{"compound": "interstitial O in the near-interface region of the SiO2/GaN(1-100) system", "system": "5.4 Å into the GaN from interface 1, bonded to 4 Ga at charge +2, bonded to 1 Ga + 1 N at charge 0", "method": "HSE", "remark": "one site in one model", "net spin magnetic moment in charge state 0 [μB]": 0.00, "shortest bond length of the O atom, to N, charge state 0 [Å]": 1.448, "IAO charge on the oxygen atom (q = 0) [e]": -0.53}
{"compound": "clean Pd(111)", "system": "surface Pd atom (bonded to 9 Pd, and to Cl of the adsorbate; 0.1 Å above the adsorbate-free surface's top heavy atom; one of 7 alike) beside the adsorbed product of the step MoCl5 → MoCl4* + Cl*, coverage 0.95 per nm²", "method": "r2SCAN+rVV10", "remark": "may be in another magnetic state; the product may have lower forms", "shortest Pd–Pd bond length [Å]": 2.72, "max. Pd-Pd bond distance [Å]": 2.87, "Pd–Cl(ads) bond length [Å]": 2.56}
{"compound": "AlN(0001) slab with a mixed top termination of 75% Al–OH and 25% Al–H2O", "system": "N atom (bonded to 2 C and Hf; accepting an H bond from O; one of 3 alike) of intact adsorbed Hf(NMe2)4, coverage 1.00 per nm²", "method": "PBEsol ΔSCF on r2SCAN+rVV10 geometries", "remark": "not checked against measurements; the slab has an unscreened polarization field; the surface is metastable, as it has a lower form; at best metastable, as a reacted form is lower", "N 1s core-level shift with respect to N bound to 2 C and Hf in gas-phase Hf(NMe2)4 [eV]": -0.38}
{"compound": "MeSH adsorbed on bare monoclinic HfO2(-111)", "system": "coverage 0.76 per nm², reacted: split into CH3S (on Hf) and H (on O), 1 S-H bond opened", "method": "RPBE-D3//r2SCAN+rVV10", "remark": "not checked against measurements; other products may be lower", "E_ads for reactive adsorption from the gas phase (negative if exothermic) [eV]": -1.19}
{"compound": "amorphous In-Ga-O with In:Ga = 1:2", "system": "nearest metal to an H on metal at interstitial H (charge -1)", "method": "r²SCAN", "remark": "such values missed their lab check; a learned potential made the glass; some sites include a lasting rearrangement of the glass; most sites probably have a lower form", "mean absolute ⁷¹Ga quadrupolar coupling constant C_Q over 22 sites where that atom is Ga [MHz]": 20.5, "smallest magnitude of the ⁷¹Ga quadrupole coupling constant C_Q over 22 sites where the metal is Ga [MHz]": 10.1, "largest magnitude of the ⁷¹Ga quadrupole coupling constant C_Q over 22 sites where the metal is Ga [MHz]": 35.4, "1σ width of the distribution of ⁷¹Ga quadrupolar coupling magnitudes C_Q over 22 sites where that atom is gallium [MHz]": 8.0, "mean magnitude of the ⁷¹Ga quadrupole coupling constant C_Q over the 8 sites bonded to 3 O and 1 H [MHz]": 24.9, "mean magnitude of the ⁷¹Ga quadrupole coupling constant C_Q over the 12 sites bonded to 4 O and 1 H [MHz]": 16.0}
{"compound": "titanium carbide (TiC)", "space_group": "Fm-3m, #225", "system": "indium impurity atoms dissolved, rich limits set by the pure elements or spontaneous vacancies, ignoring other compounds", "method": "PBEsol on r2SCAN geometries", "remark": "the same calculation in r2SCAN missed its lab check", "equilibrium E_a for C-vacancy-assisted diffusion from the ground-state site, Ti-rich [eV]": 2.95, "Q (V_C mechanism, equilibrium, C-rich, from the most stable site) [eV]": 4.36}
{"compound": "bare Ru(0001)", "system": "reaction Ru(EtCp)2 → Ru(EtCp)* + EtCp* (dissociative adsorption), 1.01 nm² cell", "method": "r2SCAN+rVV10", "remark": "this method missed its lab check on barriers; a higher saddle may lie on the way; crowded by its periodic images; the saddle covers only a later part of the step", "activation energy from an intermediate [eV]": 0.44, "TS energy vs. separated reactants [eV]": -2.13, "max(E_j − E_i) over all states i and later states j of the reaction path [eV]": 0.44}
{"compound": "3C-silicon carbide", "space_group": "F-43m, #216", "system": "silicon-site molybdenum (Mo_Si), net spin 1 μB at charge +1 and 2 μB at charge 0", "method": "HISS", "remark": "such barriers missed their lab check, and real ones can be far lower", "height of the crossing point above the initial-state minimum in the configuration coordinate diagram, electron capture at q = +1 [eV]": 0.72, "Marcus barrier for electron capture in charge state +1 [eV]": 0.68, "E_b (Marcus), hole capture, q = 0 [eV]": 0.72}
{"compound": "amorphous SiO2 with a surface OH density of 4.1 nm⁻²", "system": "band of the skeletal bend at CH bonded to two C and Hf (mixed with the skeletal bend at Hf bonded to five C, N and two O; bend of CH bonded to two C and Hf; 2 modes per cell) at the reacting site before the step O-H* + (O)2Hf(C5H5)(NMe2)* → (O)3Hf(C5H5)* + HNMe2 (earlier: HfCp(NMe2)3 binds at O-H and loses NMe2 as HNMe2, then the grafted group loses NMe2 as HNMe2 to another O-H), 1.5 nm² cell", "method": "GGA-PBEsol", "remark": "not checked against measurements; one small patch, and a learned potential made the glass; rough, from few k-points", "IR intensity per cell summed over both in-plane directions [km/mol]": 1.8}
{"compound": "amorphous indium gallium zinc oxide with an atomic ratio of In:Ga:Zn = 1:2:1", "system": "H that isn't a hydroxyl's at an O vacancy holding one H (charge 0; with one electron trapped on metals)", "method": "LAK on r2SCAN geometries", "remark": "not checked against measurements; a learned potential made the glass; such forms are almost never the stable ones; some sites may ionize in a larger cell; some sites have a separate and much higher structure than the next lower charge's", "isotropic part of the hydrogen-1 hyperfine tensor averaged over 21 sites [MHz]": 43, "lowest ¹H A_iso among 21 sites [MHz]": -5.0, "¹H Fermi contact hyperfine coupling (highest of 21 sites) [MHz]": 132, "variability (1 SD) of the Fermi contact term of the ¹H hyperfine interaction across 21 sites [MHz]": 42, "⟨A_iso⟩ for ¹H over the 5 sites bonded to 1 Ga [MHz]": 23}
{"compound": "BH3* → BH2* + H* step on the (211) facet of Rh precovered with 1.7 hfac per nm²", "system": "1.78 nm² cell, hfac: hexafluoroacetylacetonate", "method": "harmonic transition-state theory on optB88-vdW//rev-vdW-DF2", "remark": "the same calculation in rev-vdW-DF2 missed its lab check on clean surfaces' barriers; the layer has a lower arrangement that the search missed; the search may have missed a lower arrangement of the layer; any barrier to entering the layer is left out", "log10 of the probability of reaction per impinging gas molecule at 300 °C, provided the layer does not block it": 0.0}
{"compound": "HfAl", "space_group": "Cmcm, #63", "system": "N at a vacancy of Al near Al on Hf's site", "method": "RPBE + defect scattering theory", "remark": "not checked against measurements; another form has nearly the same energy", "direction-averaged residual resistivity per atomic percent in the dilute limit [μΩ cm per at.%]": 56.6}
{"compound": "amorphous In-Ga-O with In:Ga = 2:1", "system": "O atom (bonded to 2 In and 1 Ga; to 3 In without the defect; 2.10 Å from the defect) at an O vacancy (charge 0; the missing O was bonded to 2 In and 1 Ga; nearest metals In at 1.7 Å, In at 1.9 Å, Ga at 2.0 Å, In at 3.6 Å and In at 3.8 Å)", "method": "HSE06 on r2SCAN geometries", "remark": "such values missed their lab check; a learned potential made the glass", "electric quadrupole coupling constant C_Q of the O-17 nucleus [MHz]": 3.95}
{"compound": "amorphous indium gallium zinc oxide with an atomic ratio of In:Ga:Zn = 3:1:1", "system": "O atom (bonded to 2 In and 1 Ga; 2.84 Å from the defect) at an O vacancy (charge 0; the missing O was bonded to 2 In and 1 Ga; nearest metals In at 1.4 Å, Ga at 1.8 Å, In at 2.9 Å, In at 3.3 Å and Zn at 3.5 Å)", "method": "r²SCAN", "remark": "not checked against measurements; a learned potential made the glass; includes a lasting rearrangement of the glass; with the core hole its sign may differ", "O 1s BE shift (initial state only) vs. mean O BE of the defect-free film [eV]": 0.14, "ΔE_B(O 1s, initial state) with respect to the same site in the defect-free cell [eV]": 0.06}
{"compound": "iridium (Ir)", "space_group": "Fm-3m, #225", "system": "Si-O complex (substitutional Si and off-center substitutional O on two Ir sites), 108-site supercell, 4.53 Å apart, on lattice sites 3.85 Å apart, sharing no host neighbours, O beside 3 Ir", "method": "r²SCAN", "relaxation volume change ΔV_rel on pairing [Å3]": 0.2, "maximum displacement d_max of the host atoms [Å]": 0.11, "QTAIM atomic charge q(Si) [e]": 0.97, "shortest Si-Ir interatomic distance [Å]": 2.65, "displacement of Si from the ideal lattice site [Å]": 0.06, "QTAIM atomic charge q(O) [e]": -0.79}
{"compound": "a-InGaZnO4", "system": "Zn atom (bonded to 4 O; 3.81 Å from the defect) at an O vacancy holding one H (charge -1; as H on metal; the missing O was bonded to 2 In and 2 Zn; nearest metals Zn at 1.8 Å, Zn at 2.0 Å, In at 2.1 Å, In at 2.6 Å and Zn at 3.8 Å)", "method": "LAK on r2SCAN geometries", "remark": "such values missed their lab check; a learned potential made the glass; it may ionize in a larger cell; metals trap two of the electrons, and in HSE06 such forms are almost never as stable as charge +1", "⁶⁷Zn C_Q [MHz]": 31.8}
{"compound": "perovskite (CaTiO3)_8 containing 1 substitutional Pb at Ca positions", "system": "stress-free, space group Pm, pseudocubic axes a ≤ b ≤ c", "method": "PBEsol on r2SCAN+rVV10 geometries", "remark": "not checked against measurements", "mean Z*_aa(Ca) [e]": 2.46, "average Born effective charge of Ca along the b axis [e]": 2.47, "mean calcium Born dynamical charge along c [e]": 2.53, "mean Z*_aa(Pb) [e]": 3.43, "average Born effective charge of Pb along the b axis [e]": 3.82, "mean lead Born dynamical charge along c [e]": 3.09}
{"compound": "ligand redistribution InH2(CH3)(g) + BH3(g) → InH3(g) + BH2CH3(g)", "method": "PBE0-D3(BJ)//ωB97X-D3(BJ)", "remark": "not checked against measurements", "ΔH of reaction at 298 K [kJ/mol]": -39.5}
{"compound": "amorphous indium gallium zinc oxide with an atomic ratio of In:Ga:Zn = 3:2:1", "system": "interstitial H (charge -1; with two electrons trapped on metals)", "method": "r²SCAN", "remark": "not checked against measurements; a learned potential made the glass; with the core hole its sign may differ; most sites may ionize in a larger cell; some sites aren't minima in HSE06; some sites include a lasting rearrangement of the glass; most sites are probably less stable than at charge +1", "1σ of the initial-state O 1s ΔBE across 32 sites (mean over non-OH O within 4 Å of the defect, vs. the same atoms without the defect) [eV]": 0.09}
{"compound": "amorphous indium gallium zinc oxide with an atomic ratio of In:Ga:Zn = 1:4:1", "system": "Ga atom (bonded to 4 O; 3.60 Å from the defect) at interstitial H (charge +1; as a hydroxyl; nearest metals Ga at 2.3 Å, In at 2.5 Å, In at 2.5 Å, Ga at 2.6 Å and Ga at 2.8 Å)", "method": "HSE06 on r2SCAN geometries", "remark": "such values missed their lab check; a learned potential made the glass", "⁷¹Ga C_Q [MHz]": 12.1}
{"compound": "amorphous In-Zn-O with In:Zn = 1:3", "system": "O atom (bonded to 1 In and 3 Zn; 3.95 Å from the defect) at interstitial H (charge +1; as a hydroxyl; nearest metals Zn at 2.3 Å, Zn at 2.4 Å, In at 2.6 Å, In at 2.8 Å and In at 2.9 Å)", "method": "r²SCAN", "remark": "not checked against measurements; a learned potential made the glass; without the cell's charged background, about 0.2 eV higher per unit of positive charge; with the core hole its sign may differ", "O 1s BE shift (initial state only) vs. mean O BE of the defect-free film [eV]": 0.18, "ΔE_B(O 1s, initial state) with respect to the same site in the defect-free cell [eV]": 0.23}
{"compound": "ordered Hf0.5Zr0.5O2", "space_group": "Pc, #7", "system": "hydrogen–aluminum defect pair (H_i–Al_Zr), polar orthorhombic phase, Hf and Zr in alternate (001) planes, charge +1, spin 1/2, about C1 symmetry, nucleus: O with 2 Zr at 2.09 to 2.21 Å, 1 Hf at 2.19 Å and 1 O at 2.28 Å, 2.28 Å from the atom with the most spin", "method": "PBEsol on HSE06 geometries", "remark": "a lower, rearranged state exists", "¹⁷O A_iso [MHz]": -36.5, "anisotropic part b of the ¹⁷O hyperfine interaction (A∥ = a_iso + 2b) [MHz]": -52.3, "¹⁷O quadrupolar coupling constant C_Q [MHz]": -4.35, "site spin magnetisation (Voronoi-cell integration) [electrons]": 0.337}
{"compound": "B1 magnesium oxide", "system": "vacancy–aluminum defect pair (V_Mg–Al_Mg), charge +1, spin 1, about C2v symmetry", "method": "PBEsol on HSE06 geometries", "net unpaired spin on all aluminum atoms combined [electrons]": 0.00, "net unpaired spin on all magnesium atoms combined [electrons]": -0.02, "net unpaired spin on all oxygen atoms combined [electrons]": 2.02}
{"compound": "diamond-cubic germanium", "space_group": "Fd-3m, #227", "system": "cobalt at a substitutional site (Co_Ge), at the measured lattice, charge -2, spin 3/2, about Td symmetry, nucleus: Co with 4 Ge at 2.35 to 2.36 Å, part of the defect and with the most spin", "method": "PBEsol on HSE06 geometries", "site spin magnetisation (Voronoi-cell integration) [electrons]": 1.724}